crystal  space group  system  method  remark  result
monoclinic Ca5Pt2(001) surface  No. 15  film thickness 7.5 Å  r2SCAN+SOC  doubtful: it includes the strain energy of another functional's geometry  E_surf 0.79 J m-2
In2PSb  C2  -  PET-OMat-S+D3(BJ) (machine-learned potential)  -  enthalpy of formation -0.08 eV/atom
triclinic Te2O3F2  No. 2  -  LDA  -  calculated minimum direct band gap 3.539 eV
tetragonal Ta3W2  No. 139  Mo at the W position (Mo_W), 1-in-10 replacement  LDA  -  density of states within about 0.4 eV of the Fermi energy 0.907 states/eV per atom
monoclinic MnGa2O4(110) surface  No. 12  film thickness 8.6 Å  PBEsol  not the ground state  largest local spin magnetic moment μ_spin 4.107 μ_B
rhombohedral NaCa3RuO6  No. 167  Ir at the Ru position (Ir_Ru), 1-in-4 replacement  PBEsol  not the ground state; doubtful  ΔE_sub 0.84 eV
monoclinic PdNb2Se5S  No. 8  -  HSE06+D3(BJ)  -  calculated band gap Eg 0.00 eV
monoclinic RbCaBrI2(010) surface  No. 11  film thickness 6.9 Å  r²SCAN  -  E_surf 0.23 J m-2
monoclinic NaBiZr2O6  No. 12  neutral Na self-interstitial (Na_i), 30-atom supercell, referenced to the pure elements  HSE06  -  defect formation energy 0.16 eV
SrLaIr2Ge4  Amm2  (010) surface, 4.4 Å film  r²SCAN  -  E_surf 1.02 J m-2
trigonal Sc3HfSn2C2(11-20) surface  No. 156  film thickness 6.7 Å  PBEsol  -  density of states within about 0.2 eV of the Fermi energy 0.502 states/eV per atom
orthorhombic V5Cr  No. 65  -  SCAN  -  density of states within about 0.4 eV of the Fermi energy 1.274 states/eV per atom